Computed values

| Crystal | Space group | Theory | ΔHf [eV per atom] |
|---|---|---|---|
| triclinic Ni4AlO8 | P-1 | r²SCAN+U | -1.32 |
| KIrF5 | C2/c | r2SCAN | -2.15 |
| cubic Cu3Ge | Fm-3m | r2SCAN | 0.07 |
| rhombohedral Sb2SeCl | R-3m | r²SCAN+rVV10 | -0.44 |
| O3-NaScO2 | - | PBE | -2.84 |
| ZrMn6Sn2Ge2As2 | P6/mmm | r2SCAN | -0.21 |
| tetragonal KInGeTe4 | I-4 | r2SCAN | -0.51 |
| cubic Rb2NiF6 | Fm-3m | r2SCAN | -2.50 |
| trigonal CsMnPO4 | P-3 | r2SCAN | -2.39 |
| Cs6Co4O11 | C2/m | r²SCAN+U | -1.30 |
| LiTl3Cl6 | Fm-3m | rev-vdW-DF2 | -1.18 |
| monoclinic CaYON | P21/c | PBE | -2.25 |
| WO(PO4) | Pna21 | r²SCAN+U | -2.32 |
| rhombohedral K6MgSi8 | R-3 | r2SCAN | -0.10 |
| hexagonal NaSb3O8 | P-62m | r2SCAN | -1.42 |
| hexagonal Gd2Mn2I | P63/mmc | r²SCAN+rVV10 | -0.47 |
| hexagonal Cr3Co3SiAs2 | P-62m | PBE | -0.26 |
| CsMn2Be2As3 | P4mm | r²SCAN+rVV10 | -0.43 |
| trigonal Sr2CaBr6 | P321 | r²SCAN+rVV10 | -2.35 |
| monoclinic Mg5Ni3Sb | C2 | r2SCAN | -0.20 |
| KCu3I4 | I222 | r²SCAN+rVV10 | -0.48 |
| trigonal Pd3Sn7Sb2 | P3m1 | PBE | -0.26 |
| BaPbZrO4 | Cm | HSE06 | -2.62 |
| triclinic ClF2 | P1 | r²SCAN+rVV10 | -0.62 |
| rhombohedral NaCoF3 | R3c | r²SCAN+U | -2.62 |
| MnRhIr2Si2 | Pm | r2SCAN | -0.69 |
| tetragonal LuCr2Ga4 | I4/mmm | r2SCAN | -0.31 |
| rhombohedral Sc2OsPt3Zn2 | R3m | r2SCAN | -0.75 |
| orthorhombic NaBa2O | Cmme | PBEsol | -1.34 |
| SrFe3O6 | C2/m | r2SCAN | -1.87 |
| Mn2Co2As3S | Pm | PBE | -0.26 |
| cubic K2CuSbCl6 | Fm-3m | r²SCAN+rVV10 | -1.46 |